{"compound": "Cu/TiN/Cu via interface, fcc Cu(111) on both sides, with 6 atomic planes of rock-salt TiN(001)", "system": "layers given from bottom to top, coincidence supercell of 5:3:5 surface cells, strain ≤ 2.3%, close-packed directions rotated by 14° then 14° from one crystal to the next, both leads in the same orientation", "method": "DFT (r2SCAN)", "remark": "this method missed its lab check; an idealized interface", "work of adhesion (between the TiN and the upper Cu) [J/m²]": 1.31}
{"compound": "a-InGaZnO₄ at a low density of 5.53 g/cm³", "system": "O atom (bonded to 1 In and 2 Zn at 1.96 to 2.06 Å), quenched structure 5, no defects", "method": "DFT (r2SCAN)", "remark": "such values missed their lab check; a learned potential made the glass; the sign means little, as η is near 1", "quadrupole coupling C_Q of ¹⁷O [MHz]": -5.19, "field-gradient asymmetry η": 0.99}
{"compound": "gas-phase silylation reaction NiCl₂ + SiH₄ → Ni(SiH₃)Cl + HCl", "method": "CCSD(T)//ωB97X-D3(BJ)", "remark": "not checked against measurements; the saddle lies below the separated products; a large T1 diagnostic; its basis overbinds saddles with such heavy atoms, so the barrier is probably too low", "activation enthalpy at 298 K (from separated reactants, triplet path) [kJ/mol]": 115.4}
{"compound": "amorphous SiO2 with 4.1 OH per nm²", "system": "reaction O-H* + MoOCl4 → O-MoOCl3* + HCl at a full inhibitor layer of trimethoxy(propyl)silane (bound by Si(nPr)(OMe)3 + H* → SiC5H13O2* + CH4O; 2.8 per nm²), less one molecule per cell,, 1.45 nm² cell, gas at 10 Pa", "method": "transition-state theory on HSE06-D3(BJ)//r2SCAN+rVV10", "remark": "not checked against measurements; one patch of a glass that a learned potential made; the slab has a lower form; with estimated vibrations", "log10 of the net rate per site in s⁻¹, ignoring competing reactions (250 °C)": 1.6, "log10 of the net rate per site in s⁻¹, ignoring competing reactions (400 °C)": 1.0, "log10 of the net rate per site in s⁻¹, ignoring competing reactions (550 °C)": 0.7}
{"compound": "[In(NH₂OH)₃(H₂O)₃]³⁺(aq)", "system": "octahedral, singlet, ligand bound by 3 O on N, protonated at amine N ×3; ligand, in any protonation state: hydroxylamine", "method": "B3LYP-D4/C-PCM with no outer waters", "highest harmonic wavenumber [cm-1]": 3795}
{"compound": "amorphous phase of In-Ga-Zn-O with 5:1:6 cation stoichiometry", "system": "In atom (neighbours O at 2.12, 2.17, 2.18, 2.18, 2.24 and 2.24 Å; nearest metal Zn at 2.88 Å; 3.36 Å from the defect) at interstitial H (charge 0; as H on metal; nearest metals Zn at 1.7 Å, In at 2.5 Å, Zn at 3.1 Å, In at 3.1 Å and In at 3.3 Å)", "method": "DFT (r2SCAN)", "remark": "a learned potential made the glass; the structure isn't a minimum in HSE06; this form is never the stable one in HSE06", "net s spin on the atom (in its PAW sphere) [electrons]": -0.002, "net p spin on the atom (in its PAW sphere) [electrons]": -0.002, "net d spin on the atom (in its PAW sphere) [electrons]": 0.000}
{"compound": "the gas-phase dissociative ionization e⁻ + TaOF2 → TaOF + F⁺ + 2 e⁻", "method": "PBE0-D3(BJ)//ωB97X-D3(BJ)", "remark": "not checked against measurements", "thermochemical threshold energy at 0 K [eV]": 24.06}
{"compound": "gas-phase dissociative ionization e⁻ + RuCpH(CO)2 → RuCp(CO)2 + H⁺ + 2 e⁻", "method": "B2GP-PLYP-D3(BJ)//ωB97X-D3(BJ)", "remark": "not checked against measurements", "thermochemical threshold energy at 0 K [eV]": 16.76}
{"compound": "the gas-phase dissociation SiF2ClI → SiF2I + Cl", "method": "CCSD(T)//ωB97X-D3(BJ)", "remark": "not checked against measurements", "bond dissociation energy at 0 K [eV]": 4.79}
{"compound": "gas-phase dissociation Ru(allyl)(CO)3⁺ → Ru(CO)3⁺ + allyl", "method": "ωB97M-V//ωB97X-D3(BJ)", "remark": "not checked against measurements", "dissociation energy at 0 K [eV]": 3.21}
{"compound": "(110) surface of molybdenum with a 2×1 superstructure of oxygen in threefold hollows at half-monolayer coverage", "system": "surface Mo atom (bonded to 2 O and 10 Mo, and to Cl of the adsorbate; 1.1 Å below the adsorbate-free surface's top heavy atom) beside reacted SiH2Cl2 (split into ClH2Si (on O) and Cl (on Mo)), coverage 0.89 × 10¹⁴ cm⁻²", "method": "r2SCAN ΔSCF on r2SCAN+rVV10 geometries", "remark": "its lab check passed, but had no case like this; other products may be lower", "core-level Mo 3d5/2 binding energy (from the Fermi level, calibrated to one measured line) [eV]": 228.31, "core-level Mo 3d5/2 binding-energy shift (relative to the substrate's own line) [eV]": 0.41, "initial-state part of the Mo 3d5/2 shift (relative to the substrate's own line) [eV]": 0.55, "final-state (screening) part of the Mo 3d5/2 shift (relative to the substrate's own line) [eV]": -0.14}
{"compound": "clean (001)-oriented monoclinic HfO₂ surface", "system": "Cl atom (bonded to 2 Hf of the surface) of reacted TiCl4 (split into Cl3Ti (on Hf and O) and Cl (on Hf)), coverage 0.95 × 10¹⁴ cm⁻²", "method": "PBEsol ΔSCF on r2SCAN+rVV10 geometries", "remark": "its lab check passed, but had no case like this; the surface is metastable, as it has a lower form; other products may be lower", "core-level Cl 2p3/2 binding energy (from the vacuum level of the adsorbate-free surface, calibrated to one measured line) [eV]": 203.79}
{"compound": "H adsorbed on clean Al(111), coverage 14.5 nm⁻²", "system": "reaction H(g) → H(surface), cell area 0.83 nm²", "method": "r2SCAN+rVV10", "remark": "this method missed its lab check; a rebuilt layer, which a real surface needn't reach", "mean reaction energy (from zero up to this coverage) [eV]": -2.26}
{"compound": "gaseous AlH(iPr)", "system": "name: hydrido(isopropyl)aluminium", "method": "CCSD(T)//ωB97X-D3(BJ)", "adiabatic ionization energy [eV]": 6.45}
{"compound": "clean (100)-oriented TiN surface", "system": "C atom (bonded to 3 H and Si; one of 3 alike) of intact adsorbed trimethyl(pyrrolidino)silane, coverage 0.86 × 10¹⁴ cm⁻²", "method": "PBEsol ΔSCF on r2SCAN+rVV10 geometries", "remark": "not checked against measurements; the hole is probably overscreened in this small cell", "core-level C 1s binding-energy shift (relative to C bonded to 3 H and Si in gaseous SiMe3(NC4H8), after adding the adsorbate-free surface's work function) [eV]": -1.25}
{"compound": "the reaction Al(CH3CH(CH2)CH3)2* + CuI* → Al(CH3CH(CH2)CH3)2I* + Cu* on Al-terminated θ-CuAl2(001)", "method": "harmonic transition-state theory on r2SCAN+rVV10//rev-vdW-DF2", "remark": "the same calculation in rev-vdW-DF2 missed its lab check on barriers; the barrier may be too low, as DFT didn't follow the whole path", "log10 of the forward rate constant in s⁻¹ (200 °C, per site at unit coverages)": 2.3, "log10 of the forward rate constant in s⁻¹ (300 °C, per site at unit coverages)": 3.8, "log10 of the forward rate constant in s⁻¹ (400 °C, per site at unit coverages)": 4.9}